Relaxed structures from a DFT study of the recoil ejection of Br from the surface of initially bare Si(100), with buckled dimers (p(2×2)), then modified (added Br: 5.1 per nm²)

They can include metastable forms, forms that only their symmetry keeps from distorting, and reference structures, such as a clean host or a free molecule. Many lattices were held, and may come from another functional. Learned potentials proposed many of the starting structures, and made any amorphous part.

A slab (6 Br, 16 H and 56 Si atoms), relaxed in r2SCAN with the first 32 atoms held:
78
Lattice="10.8715 0 0 0 10.8715 0 0 0 25" pbc="T T F"
H 0.814 0.797 2.007
H 6.227 0.815 2
H 1.92 1.904 2.007
H 7.338 1.927 2
H 3.515 3.532 2.007
H 8.969 3.509 2
H 4.622 4.638 2.007
H 10.08 4.62 2
H 6.25 6.233 2.007
H 0.791 6.251 2
H 7.356 7.339 2.007
H 1.903 7.362 2
H 3.533 8.945 2
H 8.951 8.968 2.007
H 4.644 10.056 2
H 10.057 10.074 2.007
Si 0 0 2.929
Si 5.436 0 2.929
Si 2.718 2.718 2.929
Si 8.154 2.718 2.929
Si 0 5.436 2.929
Si 5.436 5.436 2.929
Si 2.718 8.154 2.929
Si 8.154 8.154 2.929
Si 4.077 1.359 4.287
Si 9.513 1.359 4.287
Si 1.359 4.077 4.287
Si 6.795 4.077 4.287
Si 4.077 6.795 4.287
Si 9.513 6.795 4.287
Si 1.359 9.513 4.287
Si 6.795 9.513 4.287
Si 8.127 0.027 5.646
Si 5.457 2.697 5.649
Si 10.849 2.743 5.643
Si 8.178 5.404 5.641
Si 2.7 5.454 5.648
Si 0.018 8.135 5.643
Si 5.411 8.176 5.643
Si 2.75 10.847 5.641
Si 1.373 1.364 6.905
Si 4.077 4.076 6.939
Si 6.79 6.781 6.905
Si 9.508 9.517 6.922
Si 6.789 1.365 7.09
Si 9.508 4.067 7.09
Si 1.356 6.797 7.073
Si 4.087 9.517 7.09
Si 10.861 0.033 8.224
Si 8.121 8.165 8.224
Si 2.711 2.714 8.254
Si 5.439 5.442 8.254
Si 8.157 2.704 8.503
Si 0.002 5.438 8.471
Si 2.716 8.152 8.471
Si 5.449 10.868 8.503
Si 4.007 1.425 9.744
Si 1.414 4.011 9.735
Si 6.729 4.147 9.744
Si 4.143 6.74 9.735
Si 9.418 6.843 9.711
Si 1.311 9.608 9.711
Si 9.544 1.229 9.752
Si 6.925 9.481 9.752
Si 10.104 8.921 10.505
Si 2.183 0.532 10.945
Si 0.455 2.217 10.927
Si 4.924 3.23 10.949
Si 3.209 4.944 10.941
Si 7.621 5.971 10.945
Si 5.937 7.699 10.927
Si 8.549 10.477 11.18
Br 5.5 2.654 13.022
Br 10.76 2.673 13.032
Br 2.613 5.541 13.005
Br 8.24 5.55 13.041
Br 5.481 8.266 13.031
Br 2.604 10.785 13.041
